| Compound | Space group | Case | Theory | Remark | Result |
|---|---|---|---|---|---|
| NbVP2 | Imm2, no. 44 | (001)-plane biaxial strain: -4.5% | DFT (LDA) | - | DOS within ~0.2 eV of E_F 0.334 states/eV per atom; Fermi-surface average of v_F 2.711 10⁵ m/s |
| FeMn3 | Pmmm, no. 47 | - | WC | doubtful | DOS within ~0.2 eV of E_F 1.551 states/eV per atom; Fermi-surface average of v_F 2.695 10⁵ m/s |
| CoNiSnSi | P4mm, no. 99 | (001)-plane biaxial strain: -1.5% | AM05 | doubtful | DOS within ~0.2 eV of E_F 0.549 states/eV per atom |
| NbTaMo2Si4 | Pmmm | - | DFT-PBE | - | DOS within ~0.2 eV of E_F 0.592 states/eV per atom |
| GaBiI | P-3m1, no. 164 | - | rev-vdW-DF2 | doubtful | DOS within ~0.2 eV of E_F 0.431 states/eV per atom |
| Mo4BCP2 | P-3m1, no. 164 | - | DFT-PBEsol | - | DOS within ~0.2 eV of E_F 0.685 states/eV per atom |
| LiMoN2 | R-3m, no. 166 | lattice parameters set to LiMoO2 values | LAK | - | DOS within ~0.2 eV of E_F 0.363 states/eV per atom; Fermi-surface average of v_F 4.561 10⁵ m/s |
| Ag2Cu3InSn2 | Pm, no. 6 | - | WC | - | DOS within ~0.2 eV of E_F 0.343 states/eV per atom |
| RhCo | R-3m | at 4.5 GPa | DFT (LDA) | - | DOS within ~0.2 eV of E_F 1.538 states/eV per atom; Fermi-surface average of v_F 3.879 10⁵ m/s; spin polarization near the Fermi level 0.34 %; maximum site-projected spin moment 1.122 μB |
| trigonal IrTe2 | - | (0001)-plane biaxial strain: +3% | PBE+D3(BJ) | - | DOS within ~0.2 eV of E_F 0.614 states/eV per atom; Fermi-surface average of v_F 5.602 10⁵ m/s; strain energy per atom 20.85 meV per atom; mean in-plane stress σ_∥ (positive = tensile) 4.475 GPa |
| NiAg3 | P4/mmm, no. 123 | under uniaxial strain of -1.5% in the [110] direction, other dimensions fixed | WC | doubtful | DOS within ~0.2 eV of E_F 0.546 states/eV per atom |
| Zr2AlN | P63/mmc, no. 194 | (0001)-plane biaxial strain: +1% | DFT-PBEsol | - | DOS within ~0.2 eV of E_F 0.384 states/eV per atom |
| RuSn2 | I4/mcm, no. 140 | at 10 gigapascals | DFT-r2SCAN | - | DOS within ~0.2 eV of E_F 0.553 states/eV per atom |
| LaBiFe2O6 | P4/mmm | - | DFT-PBEsol | - | DOS within ~0.2 eV of E_F 0.502 states/eV per atom; spin polarization near the Fermi level -66.20 %; maximum site-projected spin moment 2.506 μB |
| Zr2Si3C4Ge | P3m1, no. 156 | - | DFT-PBE | - | DOS within ~0.2 eV of E_F 0.172 states/eV per atom |
| PtPdNi2Ge4 | Pm, no. 6 | -2% uniaxial strain parallel to [001] | DFT-r2SCAN | - | DOS within ~0.2 eV of E_F 0.271 states/eV per atom |